First-principles data

Formula	Symmetry	System	Method	Total energy per atom referenced to zero strain [meV atom⁻¹]	⟨σ∥⟩ (tension positive) [GPa]
Sr2ZnN2	I4/mmm, No. 139	(100) biaxial strain, ε = +2%	DFT (PBEsol)	7.634	3.288